We ran r2SCAN+rVV10 on a (112̄0)-oriented surface of Co1 Ni2 Pt1 Si5 (P3m1, #156) (7.5 Å thin film) and found that its E_surf is 1.82 J/m².
When Hg1 Se2 Zn1 (Cm, #8) is calculated with MACE-MPA-0 (machine-learned potential), the transverse elastic wave velocity in the polycrystal is 1.605 km/s and the Debye characteristic temperature from elastic data is 178.6 K.